Q: What does r²SCAN molecular dynamics give for the recoil ejection of MoH from the surface of clean Mo(110) surface after addition of 10.7 H/nm² (whole MoH group kicked away from the surface along its normal, ligands shared with neighbours included, 10 Mo-Mo, 2 Mo-H and 2 H-Mo surface bonds, Mo 1.06 Å below the topmost atom, 0.84 nm² slab cell at 0 K, single trajectory, 8.915 eV recoil, fragment = kicked atoms and clinging ligands, less whatever has broken away)?
A: The rise of the departing fragment at a time of 132.98 fs is 3.52 Å, the rise of the departing fragment at a time of 170.59 fs is 4.02 Å and the rise of the departing fragment at a time of 207.7 fs is 4.50 Å.

Q: What does r²SCAN molecular dynamics give for the recoil ejection of HfF from the surface of reconstructed m-HfO2(001) (initially bare) with 11.4 per nm² of O→2 F substitutions (outward-normal kick to the whole HfF group incl. shared ligands, 3 Hf-O, 3 Hf-F and 1 F-Hf bonds to the surface, Hf 1.41 Å below the highest atom, 1.06 nm² cell, 0 K, one trajectory, 22.13 eV recoil, departing fragment = kicked atoms plus ligands that stayed on them, minus any that broke away) (remark: may be off, as the trajectory didn't conserve energy well)?
A: The rise of the departing fragment at a time of 313.66 fs is 6.51 Å and the rise of the departing fragment at a time of 351 fs is 7.01 Å.

Task: estimate the r²SCAN molecular dynamics result for the recoil ejection of Si from the surface of restructured form of amorphous SiO2 with OH (kick along the outward normal to the Si atom and not to its ligands, which has 4 Si-O bonds to the surface or its ligands and lies 2.57 Å below the highest atom, 1.45 nm² cell at 0 K, one trajectory after a recoil of 29.8 eV, the departing fragment being the kicked atoms with any ligands that hung on them, less any that have broken away) (remark: a learned potential made the glass).
Answer: rise of the departing fragment at a time of 5.92 fs 0.51 Å, rise of the departing fragment at a time of 12.6 fs 1.04 Å, rise of the departing fragment at a time of 19.4 fs 1.53 Å, rise of the departing fragment at a time of 27.54 fs 2.06 Å, rise of the departing fragment at a time of 35.98 fs 2.55 Å and rise of the departing fragment at a time of 45.77 fs 3.07 Å

Task: estimate the r²SCAN molecular dynamics result for the recoil ejection of AlF from the surface of rearranged form of amorphous Al2O3 with OH, then modified (OH replaced by F: 5.4 per nm²) (kick along the outward normal to the group AlF as a whole with ligands that it shared with its neighbours, which has 3 Al-O and 1 F-Al bonds to the surface and whose Al lies 2.24 Å below the highest atom, 1.11 nm² cell at 0 K, one trajectory after a recoil of 21.57 eV, the departing fragment being the kicked atoms with any ligands that hung on them, less any that have broken away) (remark: a learned potential made the glass).
Answer: rise of the departing fragment at a time of 5.72 fs 0.54 Å, rise of the departing fragment at a time of 11.66 fs 1.07 Å, rise of the departing fragment at a time of 16.81 fs 1.50 Å, rise of the departing fragment at a time of 24.27 fs 2.08 Å, rise of the departing fragment at a time of 30.82 fs 2.52 Å and rise of the departing fragment at a time of 39.83 fs 3.04 Å